Calculated properties

## Ge8Se3STe4, sheet
LDA results
conduction band minimum below the vacuum level: 3.8 eV

## MgBeZnTe3 (P3m1), (11-20) surface, 4.2 Å film
HSE06 results
conduction band minimum below the vacuum level: 3.2 eV

## Br2CuLi4N (Immm), (100) surface plane, 3.6 Å film
PBEsol results
conduction band minimum below the vacuum level: 2.9 eV

## AsCdInS (R3m), (11-20) surface plane, 12.7 Å film
HSE06 results
conduction band minimum below the vacuum level: 4.1 eV

## ordered PbS0.5Te0.5, freestanding sheet
PBEsol results
remark: doubtful: it relaxed to a cell whose proportions differ from the given one's by over 8%
conduction band minimum below the vacuum level: 3.2 eV

## K2BeO2 (P21/c), (010) surface, 8.6 Å film
HSEsol results
conduction band minimum below the vacuum level: 1.1 eV

## cobalt phosphoselenide (P2_1/c), (100) surface plane, 16.6 Å film
PBEsol results
conduction band minimum below the vacuum level: 4.8 eV

## lanthanum aluminum oxide (C2/c), (010) surface plane, 9.8 Å film
TM results
conduction band minimum below the vacuum level: 2.5 eV